| compound | space group | case | functional | result | observed |
|---|---|---|---|---|---|
| Zr2TaC3 | I4/mmm | interstitial Si | r²SCAN | E_bind (single Si interstitial) -5.11 eV; volume change on inserting one Si atom 17.9 Å^3; change in total magnetic moment of the cell on adding one Si atom 0.00 Bohr magnetons | - |
| Mg3Ir4Sn | Im-3m | - | r²SCAN | formation energy per atom -0.41 eV atom⁻¹ | - |
| Zr4TaN4 | I4/m | - | r²SCAN | net magnetization 0.00 μ_B/atom | - |
| Sc2Ir2O7 | Fd-3m | - | r²SCAN | shear modulus 99 GPa; modulus of elasticity in tension 259 GPa | - |
| hexagonal Bi2Ge2Te5 | - | - | r²SCAN+D4 | net magnetization 0.00 μ_B/atom | - |
| SrAu2In2 | Pnma | - | r²SCAN | density 9.52 g cm⁻³; energy relative to competing phases -15 meV/atom; cohesive energy (E_coh) 3.33 eV atom⁻¹; Fermi-level density of states 0.43 per eV per atom | - |
| La2Pd12Si7 | P-6 | no spin | r²SCAN | calculated band gap 0.00 eV | - |
| ZnBeSi2N4 | I-4 | - | r²SCAN | interband spacing to the next-higher band at the electron band edge 0.84 eV; minimum VB1–VB2 splitting over states near the VBM 0.13 eV; smallest principal effective mass of holes 1.54 m₀; highest hole effective mass in any crystal direction 22.12 m₀; energy separation between the VBM and the opposite-spin valence band edge 0.00 eV; separation ΔE between the top valence band and the next lower band at the hole band edge 0.20 eV | - |
| Co28Al | I-43m | dilute Bi solute | r²SCAN | E_sol(Bi) 2.13 eV; enthalpy of dissolution per Bi atom at saturation 2.13 eV; lattice volume change per dissolved bismuth atom 10.1 Å^3 | - |
| hexagonal InGaO3 | P63/mmc | - | HSE06 | calculated band gap 3.34 eV | InGaO3 (β-Ga2O3 type, C2/m): band gap 3.3 eV (approximate) |
| Lu12CoTa3O28 | C2 | - | PBE0 | formation energy per atom -3.30 eV atom⁻¹ | - |
| NdPdSn | P-62m | - | BEEF-vdW | density 8.58 g cm⁻³; Fermi-level density of states 0.37 per eV per atom | - |